DFT results

We ran LAK with a full core hole on r2SCAN geometries on an O atom (of a hydroxyl; neighbours Ga at 1.98 Å (which has 5 O), In at 2.20 Å (6 O), Zn at 2.30 Å (5 O); H at 0.969 Å; 0.97 Å from the defect) at interstitial H (charge +1; as a hydroxyl; nearest metals Zn at 2.5 Å, Ga at 2.5 Å, In at 2.6 Å, Zn at 2.6 Å and In at 2.9 Å) in InGaZnO4 in the amorphous state (1 eV broadening, energy scale calibrated to ZnO's measured peak) (remark: not checked against measurements; a learned potential made the glass; includes a lasting rearrangement of the glass) and found that its peak absorption cross section at the oxygen K edge (1st peak out of 2) is 1.18 Mb and its O K-edge absorption cross section at the 2nd of 2 peaks is 0.89 Mb.